DFT results

## Sb3AsTe6 in P21/m
r2SCAN+rVV10 results
density: 5.96 g/cm³
energy above competing phases: 42 meV/atom
cohesive energy: 2.70 eV/atom

## orthorhombic Fe5Pt in Cmmm, #65
r2SCAN results
density: 10.49 g/cm³
energy above competing phases: -5 meV/atom
cohesive energy: 4.99 eV/atom
states at Fermi level: 0.38 per eV per atom

## monoclinic Ca2Ge3O8 in C2/m, #12
r2SCAN+U results
density: 4.68 g/cm³
energy above competing phases: 18 meV/atom

## monoclinic Zn3TeSe2 in Cc, #9
r2SCAN+rVV10 results
density: 5.50 g/cm³
energy above competing phases: 14 meV/atom
cohesive energy: 2.88 eV/atom

## tetragonal Ag2BeSiTe4 in I-4, #82
r2SCAN results
density: 5.64 g/cm³
energy above competing phases: -1 meV/atom
cohesive energy: 3.11 eV/atom

## tetragonal Ti2SnO6 in P4_2/mnm, #136
r2SCAN results
density: 5.22 g/cm³
energy above competing phases: 39 meV/atom
cohesive energy: 6.10 eV/atom

## Sr3(SH)4S in C2
r2SCAN+rVV10 results
density: 2.49 g/cm³
energy above competing phases: 88 meV/atom
cohesive energy: 3.78 eV/atom

## tetragonal LaY3Mn4Si4 in P4mm, #99
r2SCAN results
density: 5.09 g/cm³
energy above competing phases: 12 meV/atom
cohesive energy: 4.64 eV/atom
states at Fermi level: 0.42 per eV per atom

## cubic Cr4GeSe8 in F-43m, #216
r2SCAN results
density: 5.25 g/cm³
energy above competing phases: 14 meV/atom
cohesive energy: 3.63 eV/atom
states at Fermi level: 0.30 per eV per atom

## trigonal Co2PdTe6 in P-31m, #162
r2SCAN+rVV10 results
density: 7.91 g/cm³
energy above competing phases: 7 meV/atom
cohesive energy: 3.51 eV/atom
states at Fermi level: 0.45 per eV per atom

## monoclinic Ge2S3 in C2, #5
r2SCAN+D4 results
density: 3.20 g/cm³
energy above competing phases: 56 meV/atom

## orthorhombic Y2Mo3Ge4 in Pnma, #62
r2SCAN results
density: 7.87 g/cm³
energy above competing phases: -41 meV/atom
cohesive energy: 5.09 eV/atom
states at Fermi level: 0.30 per eV per atom

## orthorhombic TiVO4 in Amm2, #38
r2SCAN+U results
density: 4.41 g/cm³
energy above competing phases: 20 meV/atom

## hexagonal Hf6PtSb2 in P-62m, #189
r2SCAN results
density: 13.16 g/cm³
energy above competing phases: -46 meV/atom
cohesive energy: 6.13 eV/atom
states at Fermi level: 0.49 per eV per atom

## cubic Be2C in Fm-3m, #225
r2SCAN+rVV10 results
density: 2.48 g/cm³
energy above competing phases: -297 meV/atom
cohesive energy: 5.46 eV/atom
lab value: density 2.42 g/cm³, cohesive energy 5.12 eV per atom (cubic, atomization energy from thermochemical data at 298 K)

## orthorhombic Ti2GeSi3 in Pmmn, #59
r2SCAN results
density: 4.77 g/cm³
energy above competing phases: 38 meV/atom
cohesive energy: 5.04 eV/atom
states at Fermi level: 0.22 per eV per atom